Simulation summary

a-C:H with a hydrogen content of 36 at.% (simulation cell C96H54), reaction C=C + HCl → C(Cl)-CH of one molecule with one C=C bond, at one 1.32 Å bond picked as typical, with the attacked C bonded to 3 C, and the double bond's other C to 3 C at angles of 116° and 126° to the bond, in the product
functional: r²SCAN+rVV10
remark: the glass is a bond-switching model
distance from the attacked C to the double bond's other C: 1.53 Å
distance from the attacked C to the molecule's Cl: 1.91 Å
distance from the molecule's Cl to the transferred H: 2.18 Å
distance from the double bond's other C to the transferred H: 1.08 Å